Zr on Si's site next to interstitial O in α-quartz SiO2 [P3221] (net spin 1 μB at charge +1 and 0 μB at charge 0) was studied in r²SCAN (remark: it has rearranged away from the named sites; one vibration describes it poorly; from an extrapolated curve; such values missed their lab check), where its Huang–Rhys factor on the q = +1 potential energy surface, starting from the q = 0 structure equals 49.
Within r²SCAN, Mg on Hf's site next to interstitial H in monoclinic HfO2 [P21/c] (net spin 0 μB at charge +1 and 1 μB at charge 0) (remark: one charge is never the lowest (negative U); one vibration describes it poorly; from an extrapolated curve; such values missed their lab check) is found to have a Huang–Rhys factor on the q = +1 potential energy surface, starting from the q = 0 structure of 36.